Simulation summary

LiAlTe2 [I-42d] was studied in r²SCAN+rVV10, where its lattice thermal conductivity in its best direction at 300 K by the Boltzmann equation in r2SCAN equals 7.60 W/(m K).
Ba$_{2}$GaGeP [P2$_{1}$/m] was studied in r2SCAN, where its lattice thermal conductivity in its best direction at 300 K by the Boltzmann equation in r2SCAN equals 3.38 W/(m K).
MgBe$_{2}$Te$_{3}$ [Cmc2$_{1}$] (temperature: 300) was studied in r2SCAN, where its lattice thermal conductivity in its best direction at 300 K by the Boltzmann equation in r2SCAN equals 18.43 W/(m K), its mean lattice thermal conductivity with one isotope of each element at 300 K by the Boltzmann equation in r2SCAN equals 20.52 W/(m K), its share of the heat-carrying phonons' scattering that is by four-phonon collisions at 300 K by the Boltzmann equation in r2SCAN equals 11.6 %, its free path beyond which half of the heat is carried at 300 K by the Boltzmann equation in r2SCAN equals 121.5 nm, its lattice thermal conductivity along a at 300 K by the Boltzmann equation in r2SCAN equals 15.60 W/(m K) and its lattice thermal conductivity along b at 300 K by the Boltzmann equation in r2SCAN equals 17.18 W/(m K).
Within r2SCAN, ZnGeAsP [Cc] (temperature: 300) is found to have a lattice thermal conductivity in its best direction at 300 K by the Boltzmann equation in r2SCAN of 24.00 W/(m K), a mean lattice thermal conductivity with one isotope of each element at 300 K by the Boltzmann equation in r2SCAN of 23.51 W/(m K), a share of the heat-carrying phonons' scattering that is by four-phonon collisions at 300 K by the Boltzmann equation in r2SCAN of 7.6 %, a free path beyond which half of the heat is carried at 300 K by the Boltzmann equation in r2SCAN of 261.0 nm, a lattice thermal conductivity along a at 300 K by the Boltzmann equation in r2SCAN of 22.74 W/(m K) and a lattice thermal conductivity along b at 300 K by the Boltzmann equation in r2SCAN of 21.27 W/(m K).
Within r²SCAN+rVV10, ZnTe (zinc telluride) is found to have a lattice thermal conductivity in its best direction at 300 K by the Boltzmann equation in r2SCAN of 20.56 W/(m K).
Within r²SCAN+rVV10, ordered Mg$_{0.5}$Zn$_{0.5}$Te$_{0.5}$S$_{0.5}$ [R3m] is found to have a lattice thermal conductivity in its best direction at 300 K by the Boltzmann equation in r2SCAN of 17.49 W/(m K).
Within r2SCAN, Hg$_{2}$GeSe$_{4}$ [I-42m] is found to have a lattice thermal conductivity in its best direction at 300 K by the Boltzmann equation in r2SCAN of 0.78 W/(m K).
Within r2SCAN, RbInTe2 [I4/mcm] is found to have a lattice thermal conductivity in its best direction at 300 K by the Boltzmann equation in r2SCAN of 2.09 W/(m K).
layered hexagonal MgMoN$_{2}$ was studied in r2SCAN, where its lattice thermal conductivity in its best direction at 300 K by the Boltzmann equation in r2SCAN equals 67.25 W/(m K).
ordered LaSe$_{1.75}$S$_{0.25}$ [P1] was studied in r2SCAN, where its lattice thermal conductivity in its best direction at 300 K by the Boltzmann equation in r2SCAN equals 1.97 W/(m K).
ordered CdSnSb$_{0.5}$P$_{1.5}$ [C2] was studied in r²SCAN+rVV10, where its lattice thermal conductivity in its best direction at 300 K by the Boltzmann equation in r2SCAN equals 9.25 W/(m K) and its rise in the lattice thermal conductivity in r2SCAN with dispersion forces at 300 K with one isotope of each element equals 2.18 %.
Within r²SCAN+rVV10, MgZn$_{2}$P$_{2}$ [P4$_{2}$/nmc] (temperature: 300) is found to have a lattice thermal conductivity in its best direction at 300 K by the Boltzmann equation in r2SCAN of 2.11 W/(m K), a mean lattice thermal conductivity with one isotope of each element at 300 K by the Boltzmann equation in r2SCAN of 2.13 W/(m K), a share of the heat-carrying phonons' scattering that is by four-phonon collisions at 300 K by the Boltzmann equation in r2SCAN of 9.0 %, a free path beyond which half of the heat is carried at 300 K by the Boltzmann equation in r2SCAN of 44.1 nm, a lattice thermal conductivity along a at 300 K by the Boltzmann equation in r2SCAN of 2.11 W/(m K) and a lattice thermal conductivity along b at 300 K by the Boltzmann equation in r2SCAN of 2.11 W/(m K).
Within r2SCAN, LiNbO3-type magnesium metastannate is found to have a lattice thermal conductivity in its best direction at 300 K by the Boltzmann equation in r2SCAN of 20.48 W/(m K).
Within r²SCAN+rVV10, ScInTe$_{3}$ [R3m] (temperature: 300) is found to have a lattice thermal conductivity in its best direction at 300 K by the Boltzmann equation in r2SCAN of 5.61 W/(m K), a mean lattice thermal conductivity with one isotope of each element at 300 K by the Boltzmann equation in r2SCAN of 4.24 W/(m K), a share of the heat-carrying phonons' scattering that is by four-phonon collisions at 300 K by the Boltzmann equation in r2SCAN of 11.0 %, a free path beyond which half of the heat is carried at 300 K by the Boltzmann equation in r2SCAN of 39.2 nm, a lattice thermal conductivity along a at 300 K by the Boltzmann equation in r2SCAN of 5.61 W/(m K) and a lattice thermal conductivity along b at 300 K by the Boltzmann equation in r2SCAN of 5.61 W/(m K).
SrGaGeH [P3m1] was studied in r²SCAN+rVV10, where its lattice thermal conductivity in its best direction at 300 K by the Boltzmann equation in r2SCAN equals 10.81 W/(m K).
SrTiGeO$_{5}$ [P2$_{1}$/c] was studied in r2SCAN, where its lattice thermal conductivity in its best direction at 300 K by the Boltzmann equation in r2SCAN equals 5.02 W/(m K).
Within r2SCAN, ThB$_{2}$O$_{5}$ [C2/c] is found to have a lattice thermal conductivity in its best direction at 300 K by the Boltzmann equation in r2SCAN of 2.90 W/(m K).
Within r2SCAN, CaMg3SiN4 [I41/a] is found to have a lattice thermal conductivity in its best direction at 300 K by the Boltzmann equation in r2SCAN of 4.90 W/(m K).
Cu$_{2}$ZnSiTeSe$_{3}$ [P1] (temperature: 300, grain: 20) was studied in r2SCAN, where its lattice thermal conductivity in its best direction at 300 K by the Boltzmann equation in r2SCAN equals 4.69 W/(m K), its mean lattice thermal conductivity with one isotope of each element at 300 K by the Boltzmann equation in r2SCAN equals 4.63 W/(m K), its share of the heat-carrying phonons' scattering that is by four-phonon collisions at 300 K by the Boltzmann equation in r2SCAN equals 11.2 %, its free path beyond which half of the heat is carried at 300 K by the Boltzmann equation in r2SCAN equals 113.7 nm, its lattice thermal conductivity along a at 300 K by the Boltzmann equation in r2SCAN equals 4.52 W/(m K) and its lattice thermal conductivity along b at 300 K by the Boltzmann equation in r2SCAN equals 4.54 W/(m K).
Within r²SCAN+rVV10, ordered MgTe$_{0.75}$S$_{0.25}$ [R3m] is found to have a lattice thermal conductivity in its best direction at 300 K by the Boltzmann equation in r2SCAN of 7.58 W/(m K).
tetragonal Ag2MgSiTe4 [I-4, #82] (temperature: 300) was studied in r2SCAN, where its lattice thermal conductivity in its best direction at 300 K by the Boltzmann equation in r2SCAN equals 0.99 W/(m K), its mean lattice thermal conductivity with one isotope of each element at 300 K by the Boltzmann equation in r2SCAN equals 1.00 W/(m K), its share of the heat-carrying phonons' scattering that is by four-phonon collisions at 300 K by the Boltzmann equation in r2SCAN equals 23.0 %, its free path beyond which half of the heat is carried at 300 K by the Boltzmann equation in r2SCAN equals 56.4 nm, its lattice thermal conductivity along a at 300 K by the Boltzmann equation in r2SCAN equals 0.99 W/(m K) and its lattice thermal conductivity along b at 300 K by the Boltzmann equation in r2SCAN equals 0.99 W/(m K).
Ba$_{2}$GaGeN [P2$_{1}$/m] was studied in r²SCAN+rVV10, where its lattice thermal conductivity in its best direction at 300 K by the Boltzmann equation in r2SCAN equals 3.86 W/(m K).
ordered Ga$_{0.2}$Al$_{0.8}$Sb [R3m] (temperature: 300) was studied in r2SCAN, where its lattice thermal conductivity in its best direction at 300 K by the Boltzmann equation in r2SCAN equals 42.87 W/(m K), its mean lattice thermal conductivity with one isotope of each element at 300 K by the Boltzmann equation in r2SCAN equals 39.19 W/(m K), its share of the heat-carrying phonons' scattering that is by four-phonon collisions at 300 K by the Boltzmann equation in r2SCAN equals 17.3 %, its free path beyond which half of the heat is carried at 300 K by the Boltzmann equation in r2SCAN equals 404.5 nm, its lattice thermal conductivity along a at 300 K by the Boltzmann equation in r2SCAN equals 42.87 W/(m K) and its lattice thermal conductivity along b at 300 K by the Boltzmann equation in r2SCAN equals 42.87 W/(m K).
GaTiO$_{3}$ [P-3] was studied in r2SCAN, where its lattice thermal conductivity in its best direction at 300 K by the Boltzmann equation in r2SCAN equals 15.09 W/(m K).
CrN2 [P63/mmc] was studied in r2SCAN, where its lattice thermal conductivity in its best direction at 300 K by the Boltzmann equation in r2SCAN equals 203.99 W/(m K).
Within r2SCAN, Tb$_{7}$Cu$_{3}$Te$_{12}$ [P31m] (temperature: 300) is found to have a lattice thermal conductivity in its best direction at 300 K by the Boltzmann equation in r2SCAN of 1.85 W/(m K), a mean lattice thermal conductivity with one isotope of each element at 300 K by the Boltzmann equation in r2SCAN of 1.64 W/(m K), a share of the heat-carrying phonons' scattering that is by four-phonon collisions at 300 K by the Boltzmann equation in r2SCAN of 6.1 %, a free path beyond which half of the heat is carried at 300 K by the Boltzmann equation in r2SCAN of 57.1 nm, a lattice thermal conductivity along a at 300 K by the Boltzmann equation in r2SCAN of 1.85 W/(m K) and a lattice thermal conductivity along b at 300 K by the Boltzmann equation in r2SCAN of 1.85 W/(m K).
Sr$_{3}$Ga$_{2}$N$_{4}$ [Pnna] was studied in r2SCAN, where its lattice thermal conductivity in its best direction at 300 K by the Boltzmann equation in r2SCAN equals 3.14 W/(m K).
Within r2SCAN, Ga$_{2}$GeSe [I-42d] is found to have a lattice thermal conductivity in its best direction at 300 K by the Boltzmann equation in r2SCAN of 9.93 W/(m K).
Within r2SCAN, HgBeS$_{2}$ [I-42d] is found to have a lattice thermal conductivity in its best direction at 300 K by the Boltzmann equation in r2SCAN of 2.15 W/(m K) and a rise in the lattice thermal conductivity in r2SCAN at 300 K with one isotope of each element of 0.5 %.
Within r2SCAN, ZnBeSi$_{2}$N$_{4}$ [I-4] is found to have a lattice thermal conductivity in its best direction at 300 K by the Boltzmann equation in r2SCAN of 61.21 W/(m K).
MgAuF5 [P-1] was studied in r2SCAN, where its lattice thermal conductivity in its best direction at 300 K by the Boltzmann equation in r2SCAN equals 5.86 W/(m K).
ordered Hg$_{0.5}$Zn$_{0.5}$S [P3m1] was studied in r2SCAN, where its lattice thermal conductivity in its best direction at 300 K by the Boltzmann equation in r2SCAN equals 2.30 W/(m K).